Ba2SrSeO6 (space group Fm-3m)
functional: r2SCAN
vibrational free energy (50 K): 58 meV/atom
vibrational free energy (100 K): 55 meV/atom
vibrational free energy (200 K): 42 meV/atom
vibrational free energy (298 K): 21 meV/atom
vibrational free energy (600 K): -81 meV/atom
vibrational free energy (1000 K): -272 meV/atom

SrLa3V4O16 (space group P-4m2)
functional: r2SCAN
vibrational free energy (50 K): 64 meV/atom
vibrational free energy (100 K): 62 meV/atom
vibrational free energy (200 K): 51 meV/atom
vibrational free energy (298 K): 31 meV/atom
vibrational free energy (600 K): -64 meV/atom
vibrational free energy (1000 K): -246 meV/atom

CuRhSnS4 (space group Imma)
functional: r2SCAN
vibrational free energy (50 K): 42 meV/atom
vibrational free energy (100 K): 40 meV/atom
vibrational free energy (200 K): 26 meV/atom
vibrational free energy (298 K): 3 meV/atom
vibrational free energy (600 K): -110 meV/atom
vibrational free energy (1000 K): -318 meV/atom

Li3NbO4 (space group P2/c)
functional: r2SCAN
vibrational free energy (50 K): 70 meV/atom
vibrational free energy (100 K): 69 meV/atom
vibrational free energy (200 K): 63 meV/atom
vibrational free energy (298 K): 49 meV/atom
vibrational free energy (600 K): -28 meV/atom
vibrational free energy (1000 K): -185 meV/atom

LaAgTe2 (space group P21/c)
functional: r²SCAN+rVV10
vibrational free energy (50 K): 16 meV/atom
vibrational free energy (100 K): 8 meV/atom
vibrational free energy (200 K): -23 meV/atom
vibrational free energy (298 K): -66 meV/atom
vibrational free energy (600 K): -243 meV/atom
vibrational free energy (1000 K): -537 meV/atom

BaNi2S4 (space group P21/m)
functional: r2SCAN
vibrational free energy (50 K): 42 meV/atom
vibrational free energy (100 K): 39 meV/atom
vibrational free energy (200 K): 24 meV/atom
vibrational free energy (298 K): -1 meV/atom
vibrational free energy (600 K): -118 meV/atom
vibrational free energy (1000 K): -331 meV/atom

Sr2GeO4 (space group P21/c)
functional: r2SCAN
vibrational free energy (50 K): 58 meV/atom
vibrational free energy (100 K): 56 meV/atom
vibrational free energy (200 K): 43 meV/atom
vibrational free energy (298 K): 22 meV/atom
vibrational free energy (600 K): -80 meV/atom
vibrational free energy (1000 K): -271 meV/atom

CaLaAgF6 (space group P3)
functional: r2SCAN
vibrational free energy (50 K): 40 meV/atom
vibrational free energy (100 K): 37 meV/atom
vibrational free energy (200 K): 22 meV/atom
vibrational free energy (298 K): -3 meV/atom
vibrational free energy (600 K): -122 meV/atom
vibrational free energy (1000 K): -338 meV/atom

Pd2GeO6 (space group C2/m)
functional: r²SCAN+rVV10
vibrational free energy (50 K): 80 meV/atom
vibrational free energy (100 K): 79 meV/atom
vibrational free energy (200 K): 73 meV/atom
vibrational free energy (298 K): 61 meV/atom
vibrational free energy (600 K): -9 meV/atom
vibrational free energy (1000 K): -155 meV/atom

PbFeO(BO3) (space group Pnma)
functional: r²SCAN+U
vibrational free energy (50 K): 82 meV/atom
vibrational free energy (100 K): 80 meV/atom
vibrational free energy (200 K): 69 meV/atom
vibrational free energy (298 K): 52 meV/atom
vibrational free energy (600 K): -33 meV/atom
vibrational free energy (1000 K): -199 meV/atom

spinel ZnAl2Se4
functional: r2SCAN
vibrational free energy (50 K): 34 meV/atom
vibrational free energy (100 K): 31 meV/atom
vibrational free energy (200 K): 14 meV/atom
vibrational free energy (298 K): -13 meV/atom
vibrational free energy (600 K): -140 meV/atom
vibrational free energy (1000 K): -366 meV/atom

tetragonal garnet CaGeO3
functional: r2SCAN
vibrational free energy (50 K): 71 meV/atom
vibrational free energy (100 K): 70 meV/atom
vibrational free energy (200 K): 62 meV/atom
vibrational free energy (298 K): 48 meV/atom
vibrational free energy (600 K): -32 meV/atom
vibrational free energy (1000 K): -193 meV/atom

YPtIn (space group P-62m)
functional: r2SCAN
vibrational free energy (50 K): 20 meV/atom
vibrational free energy (100 K): 14 meV/atom
vibrational free energy (200 K): -13 meV/atom
vibrational free energy (298 K): -51 meV/atom
vibrational free energy (600 K): -213 meV/atom
vibrational free energy (1000 K): -488 meV/atom

perovskite-type NdRh3B
functional: r2SCAN
vibrational free energy (50 K): 40 meV/atom
vibrational free energy (100 K): 36 meV/atom
vibrational free energy (200 K): 19 meV/atom
vibrational free energy (298 K): -9 meV/atom
vibrational free energy (600 K): -134 meV/atom
vibrational free energy (1000 K): -359 meV/atom

Ag2InBSe4 (space group I-4)
functional: r2SCAN
vibrational free energy (50 K): 31 meV/atom
vibrational free energy (100 K): 25 meV/atom
vibrational free energy (200 K): 0.0 meV/atom
vibrational free energy (298 K): -35 meV/atom
vibrational free energy (600 K): -185 meV/atom
vibrational free energy (1000 K): -442 meV/atom

FeBAs2O6 (space group C2/c)
functional: r²SCAN+U+rVV10
vibrational free energy (50 K): 81 meV/atom
vibrational free energy (100 K): 79 meV/atom
vibrational free energy (200 K): 70 meV/atom
vibrational free energy (298 K): 55 meV/atom
vibrational free energy (600 K): -25 meV/atom
vibrational free energy (1000 K): -184 meV/atom

AuPS2 (space group Pm)
functional: r²SCAN+rVV10
vibrational free energy (50 K): 44 meV/atom
vibrational free energy (100 K): 39 meV/atom
vibrational free energy (200 K): 21 meV/atom
vibrational free energy (298 K): -7 meV/atom
vibrational free energy (600 K): -132 meV/atom
vibrational free energy (1000 K): -355 meV/atom

IrTaO4 (space group I41md)
functional: r2SCAN
vibrational free energy (50 K): 72 meV/atom
vibrational free energy (100 K): 71 meV/atom
vibrational free energy (200 K): 62 meV/atom
vibrational free energy (298 K): 47 meV/atom
vibrational free energy (600 K): -36 meV/atom
vibrational free energy (1000 K): -200 meV/atom

SrCuO2(O2) (space group P-1)
functional: r2SCAN
vibrational free energy (50 K): 65 meV/atom
vibrational free energy (100 K): 63 meV/atom
vibrational free energy (200 K): 51 meV/atom
vibrational free energy (298 K): 32 meV/atom
vibrational free energy (600 K): -63 meV/atom
vibrational free energy (1000 K): -244 meV/atom

Hf4C3 (space group R-3m)
functional: r2SCAN
vibrational free energy (50 K): 61 meV/atom
vibrational free energy (100 K): 59 meV/atom
vibrational free energy (200 K): 47 meV/atom
vibrational free energy (298 K): 27 meV/atom
vibrational free energy (600 K): -70 meV/atom
vibrational free energy (1000 K): -255 meV/atom

SrNiTeO6 (space group P312)
functional: r²SCAN+U
vibrational free energy (50 K): 74 meV/atom
vibrational free energy (100 K): 73 meV/atom
vibrational free energy (200 K): 65 meV/atom
vibrational free energy (298 K): 50 meV/atom
vibrational free energy (600 K): -30 meV/atom
vibrational free energy (1000 K): -189 meV/atom

Ba2YFe3O8 (space group P4/mmm)
functional: r²SCAN+U
vibrational free energy (50 K): 56 meV/atom
vibrational free energy (100 K): 54 meV/atom
vibrational free energy (200 K): 44 meV/atom
vibrational free energy (298 K): 25 meV/atom
vibrational free energy (600 K): -71 meV/atom
vibrational free energy (1000 K): -255 meV/atom

Gd5Lu3O12 (space group I212121)
functional: r2SCAN
vibrational free energy (50 K): 55 meV/atom
vibrational free energy (100 K): 53 meV/atom
vibrational free energy (200 K): 42 meV/atom
vibrational free energy (298 K): 22 meV/atom
vibrational free energy (600 K): -76 meV/atom
vibrational free energy (1000 K): -264 meV/atom

PrTaO4 (space group P21/c)
functional: r2SCAN
vibrational free energy (50 K): 63 meV/atom
vibrational free energy (100 K): 61 meV/atom
vibrational free energy (200 K): 51 meV/atom
vibrational free energy (298 K): 33 meV/atom
vibrational free energy (600 K): -60 meV/atom
vibrational free energy (1000 K): -238 meV/atom